| formula | symmetry | method | bulk modulus B [GPa] |
|---|---|---|---|
| Ca2Pt2SiGe | P21 | DFT (r2SCAN) | 87 |
| In5Ga3Te4Se4 | Cm | PET-MAD-S 1.6+D3(BJ) (machine-learned potential) | 24 |
| ScCuIn | P6_3/mmc | DFT (PBEsol) | 90 |
| Mo2Ni | I4/mcm | MACE-MPA-0 (machine-learned potential) | 249 |
| ScTe2 | Immm | DFT (r2SCAN) | 52 |
| Ti5Mo3Al4N4 | P3m1 | PET-OMat-S (machine-learned potential) | 165 |
| WCr5 | P-1 | DFT (PBEsol) | 285 |
| Fe2Co3Ni2 | R3m | PET-OMat-S (machine-learned potential) | 161 |